Simulation summary

amorphous Ta2O5 with 4.7 OH per nm², reaction [C2H5O]* + MoCl5 → Cl* + [C2H5O]MoCl4 at a full inhibitor layer of ethanol (bound by EtOH + OH* → C2H5O* + H2O; 4.7 per nm²), 1.27 nm² cell, gas at 10 Pa by transition-state theory on HSE06-D3(BJ)//r2SCAN+rVV10 (remark: not checked against measurements; in the adsorbed product the ligand only bridges to the surface; one patch of a glass that a learned potential made; the slab has a lower form; with estimated vibrations) -> −kB d ln k_des/d(1/T) of the gaseous product at 400 °C 0.97 eV, log10(k_des/s⁻¹) of the gaseous product at 400 °C 11.2
Si(110) at 1 ML H coverage (one H on every top-layer Si), reaction Si-H* + SiH3Cl → Si-Cl* + SiH4, 1.25 nm² surface unit cell, gas-phase pressure of 10 Pa by transition-state theory on HSE06-D3(BJ)//r2SCAN+rVV10 (remark: not checked against measurements) -> −kB d ln k_des/d(1/T) of the gaseous product at 250 °C 0.07 eV, log10(k_des/s⁻¹) of the gaseous product at 250 °C 12.0
amorphous HfO2 with 6.7 OH per nm², reaction O-H* + HfCpCl3 → O-HfCl3* + CpH (HfCpCl3 = trichloro(cyclopentadienyl)hafnium) at a full inhibitor layer of bis(dimethylamino)dimethylsilane (bound by SiMe2(NMe2)2 + H* → SiC4H12N* + C2H7N; 1.7 per nm²), less one molecule per cell,, 1.19 nm² cell, gas at 10 Pa by transition-state theory on r2SCAN+rVV10 (remark: not checked against measurements; includes a rearrangement of the surface; one patch of a glass that a learned potential made; other bonds change too; with estimated vibrations) -> −kB d ln k_des/d(1/T) of the gaseous product at 250 °C 0.72 eV, log10 of the prefactor of desorption of the gaseous product in s⁻¹ at 250 °C 16.8, log10(k_des/s⁻¹) of the gaseous product at 250 °C 9.9
amorphous SiO2 with 4.1 OH per 100 Å² of surface, reaction [C4H10O3P]* + Ru(tmm)(CO)3 → [C4H10O3P]Ru(tmm)(CO)2* + CO (Ru(tmm)(CO)3 = tricarbonyl(trimethylenemethane)ruthenium) at a full inhibitor layer of butylphosphonic acid (bound by BuPO3H2 + OH* → PC4H10O3* + H2O; 3.4 per nm²), 1.45 nm² surface unit cell, gas-phase pressure of 10 Pa by transition-state theory on rev-vdW-DF2//r2SCAN+rVV10 (remark: not checked against measurements; one patch of a glass that a learned potential made; the slab has a lower form; with estimated vibrations) -> −kB d ln k_des/d(1/T) of the gaseous product at 250 °C 0.27 eV, log10(k_des/s⁻¹) of the gaseous product at 250 °C 12.5
NH2/NH-terminated amorphous Si3N4 (4.3 NH2/nm², 4.3 NH/nm²), reaction NH2* + MeSH → SMe* + NH3 (MeSH = methanethiol), 1.16 nm² surface unit cell, gas-phase pressure of 10 Pa by transition-state theory on rev-vdW-DF2//r2SCAN+rVV10 (remark: not checked against measurements; its edge-sharing tetrahedra may be unusually reactive; one patch of a glass that a learned potential made; the slab has a lower form) -> −kB d ln k_des/d(1/T) of the gaseous product at 250 °C 0.42 eV, log10(k_des/s⁻¹) of the gaseous product at 250 °C 10.6
amorphous TiO2 with 4.1 OH per 100 Å² of surface, reaction O-H* + Ru(EtCp)2 → O-Ru(EtCp)* + EtCpH (Ru(EtCp)2 = bis(ethylcyclopentadienyl)ruthenium) at a full inhibitor layer of bis(dimethylamino)dimethylsilane (bound by SiMe2(NMe2)2 + H* → SiC4H12N* + C2H7N; 2.0 per nm²), less one molecule per cell,, 1.46 nm² surface unit cell, gas-phase pressure of 10 Pa by transition-state theory on r2SCAN+rVV10 (remark: not checked against measurements; one patch of a glass that a learned potential made; with estimated vibrations) -> −kB d ln k_des/d(1/T) of the gaseous product at 250 °C 1.29 eV, log10 of the prefactor of desorption of the gaseous product in s⁻¹ at 250 °C 18.3, log10(k_des/s⁻¹) of the gaseous product at 250 °C 5.8
amorphous Si2N2O (1.7 NH2/nm², 3.4 OH/nm², 3.4 NH/nm²), reaction NH2* + aniline → NHPh* + NH3, 1.18 nm² surface unit cell, gas-phase pressure of 10 Pa by transition-state theory on optB88-vdW//r2SCAN+rVV10 (remark: not checked against measurements; its edge-sharing tetrahedra may be unusually reactive; one patch of a glass that a learned potential made; the slab has a lower form) -> −kB d ln k_des/d(1/T) of the gaseous product at 250 °C 0.32 eV, log10(k_des/s⁻¹) of the gaseous product at 250 °C 11.8
a-MoO3 with 4.1 OH/nm² (Mo native oxide model), reaction O-H* + Hf(NMe2)4 → O-Hf(NMe2)3* + HNMe2 (Hf(NMe2)4 = tetrakis(dimethylamido)hafnium) at a full inhibitor layer of aniline (bound by aniline + OH* → C6H6N* + H2O; 2.7 per nm²), less one molecule per cell,, 1.46 nm² surface unit cell, gas-phase pressure of 10 Pa by transition-state theory on rev-vdW-DF2//r2SCAN+rVV10 (remark: not checked against measurements; one patch of a glass that a learned potential made; with estimated vibrations) -> −kB d ln k_des/d(1/T) of the gaseous product at 250 °C 0.73 eV, log10(k_des/s⁻¹) of the gaseous product at 250 °C 11.7
amorphous Al2O3 with 7.2 OH per nm², reaction O-H* + RuCp2 → O-Ru(C5H5)* + CpH (RuCp2 = bis(cyclopentadienyl)ruthenium), 1.11 nm² cell, gas at 10 Pa by transition-state theory on rev-vdW-DF2//r2SCAN+rVV10 (remark: not checked against measurements; one patch of a glass that a learned potential made; the slab has a lower form) -> −kB d ln k_des/d(1/T) of the gaseous product at 250 °C 0.85 eV, log10(k_des/s⁻¹) of the gaseous product at 250 °C 10.3
monoclinic ZrO2(-111), hydroxylated (4.5 bridging OH per nm²), reaction O-H* + MoOF4 → O-MoOF3* + HF, 1.33 nm² surface unit cell, gas-phase pressure of 10 Pa by transition-state theory on HSE06-D3(BJ)//r2SCAN+rVV10 (remark: not checked against measurements; other bonds change too) -> −kB d ln k_des/d(1/T) of the gaseous product at 250 °C 0.76 eV, log10(k_des/s⁻¹) of the gaseous product at 250 °C 8.5